Simulation summary

When atomic H adsorbed on Si(110), with one H on each top Si atom (areal density of adsorbates: 0.80 nm⁻²) is calculated with r2SCAN+rVV10 (remark: at best metastable, as a reacted form is lower in r2SCAN+rVV10; a bond of the surface opens), the surface distortion energy is 2.29 eV, the interaction energy of the strained adsorbate and surface in the distortion/interaction analysis is -3.24 eV, the nonlocal dispersion component of E_ads is 0.00 eV, the ΔZPVE upon adsorption is 0.21 eV and the highest-frequency harmonic mode of the adsorbate is 2113 cm⁻¹.
When hexafluoroacetylacetone (enol) adsorbed on bare α-Al2O3(0001) (molecular adsorbate, areal density 0.73 nm⁻²) is calculated with r2SCAN+rVV10 (remark: at best metastable, as a reacted form is lower in r2SCAN+rVV10; a bond of the surface opens), the surface distortion energy is 2.12 eV, the adsorbate distortion energy is 2.67 eV, the interaction energy of the strained adsorbate and surface in the distortion/interaction analysis is -6.51 eV and the nonlocal dispersion component of E_ads is -0.60 eV.
When the SnCl₄/m-HfO₂(-111) adsorption system, fluorinated surface with 18.3 fluorine atoms/nm² (molecular adsorbate, areal density 0.76 nm⁻²) is calculated with r2SCAN+rVV10 (remark: the surface is metastable, as it has a lower form), the surface distortion energy is 0.03 eV, the adsorbate distortion energy is 0.02 eV, the interaction energy of the strained adsorbate and surface in the distortion/interaction analysis is -0.61 eV, the nonlocal dispersion component of E_ads is -0.39 eV, the ΔZPVE upon adsorption is 0.01 eV and the highest-frequency harmonic mode of the adsorbate is 403 cm⁻¹.
We ran r2SCAN+rVV10 on Al(NMe2)3 adsorbed on α-cristobalite SiO2(101) with 2.4 OSiMe3 and 2.4 OH per nm² (molecular adsorbate, areal density 0.61 nm⁻²) (remark: distant slab atoms move, so it may depend on the cell's size; one of several forms of this termination) and found that its surface distortion energy is 0.43 eV, its adsorbate distortion energy is 0.10 eV, its interaction energy of the strained adsorbate and surface in the distortion/interaction analysis is -1.46 eV and its nonlocal dispersion component of E_ads is -0.77 eV.
When N2 adsorbed on bare TiN(100) (coverage 0.86 per nm², intact) is calculated with r2SCAN+rVV10 (remark: the program warned about an electronic state), the surface distortion energy is 0.10 eV, the adsorbate distortion energy is 0.02 eV, the interaction energy of the strained adsorbate and surface in the distortion/interaction analysis is -0.66 eV, the nonlocal dispersion component of E_ads is -0.13 eV, the ΔZPVE upon adsorption is 0.04 eV and the highest-frequency harmonic mode of the adsorbate is 2208 cm⁻¹.
When NH₃ on bare germanium(111), (2×2) with adatoms and rest atoms (molecular adsorbate, areal density 0.60 nm⁻²) is calculated with r2SCAN+rVV10 (remark: a bond of the surface opens), the surface distortion energy is 0.74 eV, the adsorbate distortion energy is 0.01 eV, the interaction energy of the strained adsorbate and surface in the distortion/interaction analysis is -1.39 eV, the nonlocal dispersion component of E_ads is -0.10 eV, the ΔZPVE upon adsorption is 0.11 eV and the highest-frequency harmonic mode of the adsorbate is 3541 cm⁻¹.